formula & symmetry & method & calculated band gap [eV] & lab value \\
\hline
monoclinic Li$_3$In$_{17}$N$_{18}$ & Pm & HSE & 0.8 & - \\
orthorhombic Sr$_{11}$CdSn$_{12}$O$_{24}$ & Amm2 & HSE06+D3 & 1.6 & - \\
chalcopyrite AgGaS2 & I-42d & PBE0 & 2.9 & band gap = 2.73 eV (direct) \\
cubic BaCe(O$_2$)$_3$ & Pm$\bar{3}$ & r²SCAN & 1.1 & - \\
tetragonal Ba$_5$Ge$_3$O & P4/ncc & HSE & 0.0 & - \\
BiScSiO5 & P21/c & HSE & 5.3 & - \\
monoclinic BaScSiO$_4$F & C2/c & r²SCAN & 4.5 & - \\
monoclinic LiAlGeSiN$_4$ & Pc & r²SCAN & 4.1 & - \\